Calculated properties

Calculations on the reaction Si-O + H2 → Si-H + H-O of one molecule with one Si-O bond in low-density non-crystalline SiO2 (one representative site, d(Si–O) = 1.61 Å, ∠Si–O–Si = 125°, attacked Si bound to 4 O, leaving O to 2 Si) with r2SCAN+rVV10 (remark: barely checked against measurements; the glass is a bond-switching model; probably about 0.2 eV too low, to judge by coupled cluster on molecules; leaves out any barrier to the bond's final parting) yield a transition-state energy (relative to the free gas and the empty glass) of 2.59 eV and an activation barrier (from the molecule's lowest state beside the bond) of 2.65 eV.